Calculated properties

According to RPBE + dilute-defect thermodynamics, zirconium silicide (ZrSi2) [No. 63] (0.2 atomic percent excess silicon) (remark: the same calculation in r2SCAN missed its lab check on diffusion in compounds) has an effective Arrhenius activation energy at 300 °C for vacancy-mechanism diffusion along [010] via V_Si, vacancy formation included of 3.03 eV and an effective Arrhenius activation energy at 300 °C for interstitial diffusion of Si along [010], defect formation included of 3.49 eV.
At the r2SCAN+rVV10//rev-vdW-DF2 level, the reaction CHOH* → CH* + OH* on Al/Sc-terminated Al3Sc(111) (remark: not checked against measurements) shows a ΔE_rxn (species adsorbed separately) of -1.54 eV.
According to r2SCAN-D4/SMD//B3LYP-D4, Si–O bond cleavage in Si(OSiH3)2(OCH3)-OSiH3 (a cluster model of SiO2) by OH⁻ in aqueous solution (associative attack at 1 molar etchant, with 3 more water molecules included explicitly) (remark: this method missed its lab check) has a free energy of the pre-reaction complex with respect to the isolated reactants at 25 °C of 34.3 kJ mol⁻¹, an activation free energy from the separated reactants to the first transition state (Si–O bond formation) at 25 °C of 50.9 kJ mol⁻¹, a Gibbs energy of the addition intermediate at 25 °C measured from the isolated reactants of 0.8 kJ mol⁻¹, a free energy of the second transition state (Si–O bond breaking) relative to the isolated reactants at 25 °C of 27.4 kJ mol⁻¹ and a Gibbs free energy of the product complex relative to the separated reactants at 25 °C of -15.6 kJ mol⁻¹.
According to RPBE ΔSCF on r2SCAN+rVV10 geometries, an N atom (bonded to N, and to Ru of the surface) of intact adsorbed N2O on Ru(0001)-p(2×2)-O (θ = 1/4, hcp sites) (at a coverage of 0.99/nm²) (remark: at best metastable, as a reacted form is lower) has a binding energy of the N 1s photoemission line (zero at the Fermi level, calibrated using one measured line) of 400.32 eV.
At the DFT (PBEsol) level, the Σ67 (776)[1-10] symmetric tilt grain boundary in bcc W (remark: not checked against measurements) shows a work of separation, W_sep of 5.28 J/m².
According to hybrid DFT (HSE06), Te on Si's site in diamond cubic Si [Fd-3m] (net spin 1 μB at charge +1 and 0 μB at charge 0) (remark: such values missed their lab check) has a PL band width W(0 K) for electron capture by the +1 state of 0.05 eV and an emission linewidth at 0 K for hole capture by the 0 charge state of 0.06 eV.
According to r2SCAN+rVV10, the reaction Ga(C2H5)* + F* + C2H6(g) → Ga(C2H5)2* + HF(g) at a top Ga atom (originally bonded to 3 F and 2 O) on F-terminated β-Ga2O3(010) (11.6 F/nm²) (cell area 1.37 nm²) (remark: not checked against measurements; a state may be metastable; the surface is metastable, as it has a lower form) has a reaction energy of the ligand's uptake of 2.21 eV.
According to PBE0-D3(BJ)//ωB97X-D3(BJ), the gas-phase dissociative electron attachment e⁻ + CH2C≡CH → CH2C + CH⁻ (parent molecule: propargyl radical) (remark: not checked against measurements) has a 0 K thermochemical threshold energy of 5.74 eV.